Simulation summary

According to AM05, Al5AsSe4 [#71] has a density of states within about 0.2 eV of the Fermi level of 0.313 states/eV per atom.
According to DFT-PBEsol, CoGe [P6/mmm] has a density of states within about 0.2 eV of the Fermi level of 0.458 states/eV per atom, a shear modulus (Hill average) of 105.7 GPa, a Young's modulus (Hill average) of 265.6 GPa, an elastic constant C11 of 331.2 GPa, an elastic constant C12 of 125.3 GPa and an elastic constant C13 of 89.98 GPa.
At the PBEsol+D3 level, PbGeAs2 [#115] shows a density of states within about 0.2 eV of the Fermi level of 0.509 states/eV per atom and a mean Fermi velocity of 5.391 10⁵ m/s.
According to DFT (LDA), WV2Si6 [#21] (under uniaxial strain of +1% in the [001] direction) has a density of states within about 0.2 eV of the Fermi level of 0.491 states/eV per atom.
At the AM05+SOC level, 2H-vanadium(IV) telluride shows a density of states within about 0.2 eV of the Fermi level of 0.489 states/eV per atom, a largest spin moment on one atom of 0.881 μB and a largest orbital moment on one atom, in size of 0.001 μB.
At the hybrid DFT (HSE06) level, Rh7Au [#225] (under uniaxial strain of +2.4% in the [110] direction) shows a density of states within about 0.2 eV of the Fermi level of 1.062 states/eV per atom, an energy relative to the unstrained cell of 6.676 meV/atom and a uniaxial stress, positive in tension of 6.080 GPa.
At the DFT (LDA) level, GaLaO [#129] shows a density of states within about 0.2 eV of the Fermi level of 0.573 states/eV per atom.
According to DFT-PBEsol, CrMo2Zr2C5 [#160] has a density of states within about 0.2 eV of the Fermi level of 0.406 states/eV per atom, a spin polarisation near the Fermi level of 28.91 % and a largest spin moment on one atom of 1.578 μB.